Calculated properties

(01-11)-oriented Sc3Cu2Ga surface [P-3m1, #164]; DFT (r2SCAN); surface energy 1.45 J/m²
(100)-oriented Li4Ca3Si2N6 surface [C2/m, #12]; DFT (r2SCAN); surface energy 1.33 J/m²
(40-3)-oriented Th2CI3 surface [C2/m, #12]; DFT (r2SCAN); surface energy 0.05 J/m²
(211)-oriented KInSe2 surface [I-42d, #122]; DFT (r2SCAN); surface energy 0.39 J/m²
(110)-oriented AlTaO4 surface [C2/m, #12]; DFT (r2SCAN); surface energy 1.07 J/m²
(102)-oriented ThIr2Si2 surface [P4/nmm, #129]; DFT (r2SCAN); surface energy 1.94 J/m²
(211)-oriented Hf3Si2 surface [P4/mbm, #127]; r²SCAN+rVV10; surface energy 2.36 J/m²
(10-10)-oriented ScHf surface [P-6m2, #187]; DFT (r2SCAN); surface energy 1.63 J/m²
(311)-oriented HfTaRe2 surface [Fm-3m, #225]; DFT (r2SCAN); surface energy 3.49 J/m²
Tl2Cu2ZrS4 [C2/m], (001) surface; r²SCAN+rVV10; surface energy 0.28 J/m²
HoCoSi2 [Cmcm], (131) surface, no spin; DFT (r2SCAN); surface energy 1.55 J/m²
(20-21)-oriented HoRh6Ge4 surface [P-6m2, #187]; DFT (r2SCAN); surface energy 1.69 J/m²
(111)-oriented La4Bi3Se surface [P2/c, #13]; r²SCAN+rVV10; surface energy 0.85 J/m²
(31-1)-oriented TaMoC surface [C2/m, #12]; DFT (r2SCAN); surface energy 2.38 J/m²
(210)-oriented LiCu2Si surface [Fm-3m, #225]; DFT (r2SCAN); surface energy 1.33 J/m²
(100)-oriented BaMg3GeN4 surface [Cm, #8]; DFT (r2SCAN) (remark: may be polar); surface energy 1.10 J/m²
(110)-oriented CdGeN2 surface [Pna21, #33]; DFT (r2SCAN); surface energy 1.53 J/m²
(110)-oriented K2TeS2 surface [Cmc21, #36]; r²SCAN+rVV10; surface energy 0.33 J/m²
SrNb2Sb2O9 [I4/mmm], (101) surface; DFT (r2SCAN) (remark: perhaps lowered by a distortion); surface energy 0.47 J/m²
(11-26)-oriented Ta3MnFe8 surface [R3m, #160]; DFT (r2SCAN); surface energy 2.78 J/m²
(001)-oriented MgCdSe2 surface [P-4m2, #115]; r²SCAN+rVV10; surface energy 0.63 J/m²
(111)-oriented Ti4N surface [C2/m, #12]; DFT (r2SCAN); surface energy 2.15 J/m²
(101)-oriented MgZn2Se3 surface [Cc, #9]; DFT (r2SCAN); surface energy 0.46 J/m²
RbLaSe4 [P4/nbm], (113) surface; DFT (r2SCAN); surface energy 0.38 J/m²
behoite (Be(OH)2), (011) face; DFT (r2SCAN); surface energy 0.63 J/m²
(100)-oriented YRhGe2 surface [Immm, #71]; DFT (r2SCAN); surface energy 1.50 J/m²
(211)-oriented Pb3SiO8 surface [Immm, #71]; DFT (r2SCAN); surface energy 0.58 J/m²
(31-3)-oriented MgZn3O4 surface [Cm, #8]; r²SCAN+rVV10; surface energy 1.43 J/m²
(110)-oriented NaGaTe2 surface [I4/mcm, #140]; r²SCAN+rVV10 (remark: may be polar); surface energy 0.71 J/m²
(001)-oriented Mg3TeSe2 surface [Immm, #71]; r²SCAN+rVV10; surface energy 0.46 J/m²
(110)-oriented α-ZnP2O6 surface [C2/c, #15]; DFT (r2SCAN); surface energy 0.55 J/m²
(010)-oriented PbAl2O4 surface [Ama2, #40]; DFT (r2SCAN); surface energy 1.15 J/m²